First-principles data

Q: What does DFT-PBEsol give for monoclinic Gd2Si2O7 (space group No. 12)?
A: The lowest zone-center optical phonon frequency (negative if imaginary) is 75.62 cm^-1.

Task: estimate the DFT (LDA) result for AgSc2AsSe2 (space group I-4m2).
Answer: lowest zone-center optical phonon frequency (negative if imaginary) 16.20 cm^-1